According to r2SCAN ΔSCF on r2SCAN+rVV10 geometries, an O atom (bonded to C, and to Si of the surface) of intact adsorbed butanal on amorphous Si₃N₄ bearing 4.3 NH₂ groups and 4.3 NH groups per square nanometer (coverage = 0.86/nm2) (remark: its lab check passed, but had no case like this; one small patch, and a learned potential made the glass; the surface is metastable, as it has a lower form; at best metastable, as a reacted form is lower) has an O 1s core ionization energy (relative to the vacuum level of the surface with no adsorbate, calibrated using one experimental peak) of 535.11 eV.
According to rev-vdW-DF2, a CH3COCHCOCH3 adsorbate layer on the copper (111) surface (0.9 nm² cell, acac: acetylacetonate) has a work function Φ at 1.1 nm⁻² of 3.99 eV, a mean Bader partial charge summed over each adsorbate, at 1.1 adsorbates per square nanometer of -0.70 e, a work function Φ at 2.2 nm⁻² of 3.31 eV, a mean Bader partial charge summed over each adsorbate, at 2.2 adsorbates per square nanometer of -0.73 e, a work function Φ at 3.3 nm⁻² of 3.10 eV and a mean Bader partial charge summed over each adsorbate, at 3.3 adsorbates per square nanometer of -0.73 e.
At the r2SCAN on HSE06 geometries level, zinc on a lattice site adjacent to the vacancy in elemental silicon (q = -1, S = 1/2, approximate Cs symmetry) shows a total spin population on the Si atoms of 1.00 electrons and a total spin population on the Zn atoms of 0.00 electrons.
According to LAK on r2SCAN geometries, a Zn atom (bonded to 4 O at 1.84 to 2.26 Å) in amorphous indium gallium zinc oxide with an atomic ratio of In:Ga:Zn = 1:1:2 (sample 2, generated by quenching, no defect introduced) (remark: such values missed their lab check; a learned potential made the glass) has a ⁶⁷Zn NMR quadrupolar coupling parameter C_Q of -40.1 MHz.
At the HSE06 on r2SCAN geometries level, an O atom (bonded to 3 In and 1 Zn at 2.03 to 2.34 Å) in amorphous In-Zn oxide (In:Zn = 1:2) (defect-free, quenched sample 1) (remark: such values missed their lab check; a learned potential made the glass) shows a ¹⁷O quadrupole coupling C_Q (eQV_zz/h) of 2.49 MHz.
According to rev-vdW-DF2 with HSE06 band edges, gadolinium on the germanium site in zinc-blende Ge₀.₅Si₀.₅ (using elemental reference phases for the atomic chemical potentials) (remark: not converged with the cell's size; the guest's 4f shell is frozen; not checked against measurements) has a formation energy (E_F = E_g/2) of 1.85 eV and a preferred defect charge q with the electron chemical potential at mid-gap of -1 e.
According to DFT-r2SCAN, cobalt on the gallium site in indium gallium zinc oxide (P2/m) (ordered-cation model, N↑ − N↓ equivalent to 3 μB at q = +1 and 4 μB at q = 0) (remark: the spin is unsure; a lower electronic state was found; from an extrapolated curve; such barriers missed their lab check, and real ones can be far lower) has a Marcus-theory energy barrier to electron capture, initial charge +1 of 0.20 eV and a Marcus-theory energy barrier to hole capture, initial charge 0 of 0.09 eV.
According to RPBE, Al substituting for Cu at the coincidence interface of Al-terminated θ-CuAl2(001) with Ti(0001) (interfacial area of 1.08 nm² per antisite, 3:15 surface-cell matching, rotated 15°, strains of 0.1% and -3.6% applied to Ti) (remark: not checked against measurements; an idealized interface, with no sites tried inside the Ti; the partner has distorted; the interface was relaxed in a higher electronic state; the antisite atom relaxes over 1 Å off that site) has a min E_seg vs. substitutional solute in bulk CuAl₂ (E_seg < 0: segregation favored) of -0.64 eV.
At the DFT-r2SCAN level, a Ga atom (neighbours O at 1.83, 1.87, 1.89 and 1.96 Å; nearest metal Zn at 2.76 Å; 1.63 Å from the defect) at an O vacancy (charge +1; the missing O was bonded to 3 Ga; nearest metals Ga at 1.6 Å, Ga at 1.8 Å, Ga at 1.9 Å, Ga at 3.3 Å and Zn at 3.5 Å) in a-GaZnO (Ga:Zn = 2:1) (remark: not checked against measurements; a learned potential made the glass; it may ionize in a larger cell; this method's Ga and In couplings were 30 to 70% too small in two measured radicals; the isotropic part lacks core polarization; this form is never the stable one in HSE06) shows a ⁶⁹Ga isotropic hyperfine coupling constant of 467 MHz, a ⁶⁹Ga principal hyperfine coupling (smallest in magnitude) of 447 MHz, an intermediate-magnitude principal component of the gallium-69 hyperfine interaction of 450 MHz and a largest-magnitude principal component of the gallium-69 hyperfine interaction of 504 MHz.
At the binary-encounter-Bethe (BEB) theory on Hartree-Fock orbitals with an ωB97M-V threshold level, gaseous Ga(SiH3)2 (name: bis(silyl)gallium) (remark: not checked against measurements) shows a total EI cross section (50 eV) of 12.5 Å², a total EI cross section (70 eV) of 12.5 Å², a total EI cross section (100 eV) of 11.5 Å², a total EI cross section (200 eV) of 8.63 Å², a total EI cross section (500 eV) of 4.96 Å² and a total EI cross section (1000 eV) of 3.03 Å².
At the DFT-HSE06 level, chlorine on the oxygen site in monoclinic zirconium(IV) oxide (P2₁/c) (charge +2, spin 1/2, on the O site with 3 Zr at a mean 2.09 Å, about C1 symmetry, nucleus: Zr with 7 O at 2.06 to 2.30 Å and 1 Cl at 2.95 Å, 2.19 Å from the atom with the most spin) (remark: this charge is never the stable one) shows a quadrupole interaction constant eQV_zz/h for zirconium-91 of -32.9 MHz, a nuclear quadrupole coupling asymmetry η of 0.42, a spin-up minus spin-down electron count in the atom's Voronoi cell of -0.010 electrons, a s-orbital spin population in the atom's PAW sphere of -0.002 electrons, an integrated p spin density inside the atomic PAW sphere of -0.001 electrons and a d-projected spin magnetization within the atom's PAW sphere of -0.007 electrons.
At the optB88-vdW//r2SCAN+rVV10 level, the reaction HCOOH → CHO2* + H* (by C-H scission) on clean tungsten (110) surface (1.13 nm² periodic slab model) (remark: r2SCAN+rVV10 missed its lab check on barriers) shows a barrier height measured from the adsorbed state of 0.60 eV and a transition-state energy referenced to the reactants at infinite separation of -1.19 eV.
According to DFT-HSE06, nitrogen vacancy (V_N) in the vicinity of the Si₂N₂O/Si(001) interface (site in the amorphous Si₂N₂O film, 4.6 Å off interface 2, CN = 3 (Si)) (remark: one site in one model; one charge is only metastable; this method missed its lab check; includes rebonding) has a configuration coordinate displacement ΔQ for the +1/0 transition of 10.7 amu^½ Å.
At the transition-state theory on rev-vdW-DF2//r2SCAN+rVV10 level, the reaction [C4H7O]* + Ru(dmbd)(CO)3 → [C4H7O]Ru(dmbd)(CO)2* + CO (Ru(dmbd)(CO)3 = tricarbonyl(2,3-dimethylbutadiene)ruthenium) at a full inhibitor layer of butanal (bound by butanal → C4H7O* + ½ H2; 5.6 per nm²) on bare TiN(100) (1.78 nm² cell, gas at 10 Pa) (remark: not checked against measurements; a spectator ligand has slipped on or left its metal; with estimated vibrations) shows a log10 of the site-normalised net rate (s⁻¹) at 150 °C, parallel reactions not considered of -37.1, a log10 of the site-normalised net rate (s⁻¹) at 250 °C, parallel reactions not considered of -30.7 and a log10 of the site-normalised net rate (s⁻¹) at 350 °C, parallel reactions not considered of -26.3.
At the optB88-vdW//rev-vdW-DF2 level, the reaction H2* → 2 H* on Si-terminated CoSi2(111) precovered with 2.0 Co(Cp) per nm² (1.49 nm² cell) (remark: not checked against measurements) shows a ΔE_rxn (species adsorbed separately) of -0.25 eV.
According to ωB97M(2)//PBE0-D3(BJ), the gas-phase reaction ScCp2H → ScCp2 + H (remark: not checked against measurements) has a BDE at 298 K of 291.6 kJ/mol.